vdW-DF-C09 predicts that monoclinic iron niobium sulfide FeNb<sub>2</sub>S<sub>6</sub> (Cm, No. 8) (uniaxial strain ∥ [010]: +0.8%) has a mean electron effective mass of 0.52 electron masses. AM05 predicts that wolframite-type indium niobate (+1% biaxial strain parallel to (001)) has a mean electron effective mass of 1.04 electron masses. DFT (PBEsol) predicts that rhombohedral Ga<sub>3</sub>Al<sub>4</sub>As<sub>4</sub>Sb<sub>3</sub> (R3m, No. 160) has a mean electron effective mass of 0.08 electron masses. r2SCAN+D3(BJ) predicts that BiOF (R-3m) (+1.5% shear strain between [1-100] and [0001]) (remark: doubtful) has a mean electron effective mass of 0.53 electron masses. revTPSS gives SrHSeBr (P63mc) a mean electron effective mass of 0.47 electron masses. HSEsol gives tetragonal CsSrBi intermetallic (P4/nmm, No. 129) (pressurized to 3 GPa) a mean electron effective mass of 0.18 electron masses. DFT (r2SCAN) gives A-type yttrium oxide (uniaxial strain ∥ [11-20]: -3%) a mean electron effective mass of 0.81 electron masses. rev-vdW-DF2 gives trigonal calcium aluminum selenide Ca<sub>2</sub>Al<sub>2</sub>Se<sub>5</sub> (P-3m1, No. 164) a mean electron effective mass of 0.18 electron masses.